Li7NbO6 in R3
functional: GGA-PBE
hole effective mass (harmonic mean over directions): 1.237 m₀

Ba2BiO6Sb in Fm-3m, -1.2% biaxial strain parallel to (001)
functional: PBEsol+D3
remark: doubtful
hole effective mass (harmonic mean over directions): 0.669 m₀

O6Pb2TiZr in Pmm2, -1.5% biaxial strain parallel to (001)
functional: GGA-PBEsol
remark: doubtful
hole effective mass (harmonic mean over directions): 0.502 m₀

InN4Sc2Y in P2/m
functional: r²SCAN+D3(BJ)
hole effective mass (harmonic mean over directions): 0.441 m₀
GH: 133.1 GPa
Hill-averaged Young's modulus: 325.6 GPa

Cu7InO4 in C2/m
functional: GGA-PBE
hole effective mass (harmonic mean over directions): 1.324 m₀

N2NaTa in R-3m, using the CuTaN2 cell parameters
functional: TPSS
hole effective mass (harmonic mean over directions): 0.852 m₀

Al4S2SeTe, 2D sheet
functional: GGA-PBEsol
hole effective mass (harmonic mean over directions): 0.224 m₀

Al2BN3 in P3m1, at 4 GPa
functional: GGA-PBEsol
hole effective mass (harmonic mean over directions): 0.851 m₀

Hf3O8Zr in P-4m2, +3% biaxial strain parallel to (110)
functional: GLLB-SC
remark: doubtful
hole effective mass (harmonic mean over directions): 1.623 m₀

In2N4ScY in Pmm2
functional: mBJ
remark: doubtful
hole effective mass (harmonic mean over directions): 0.753 m₀

MgO6Sn2Te in Fm-3m, using the MgPb2TeO6 cell parameters
functional: TPSS
hole effective mass (harmonic mean over directions): 0.556 m₀

AlBiO6Sc2 in R3
functional: GGA-PBE
hole effective mass (harmonic mean over directions): 3.070 m₀
GH: 64.19 GPa
Hill-averaged Young's modulus: 169.5 GPa
elastic constant C11: 274.9 GPa
elastic constant C12: 134.7 GPa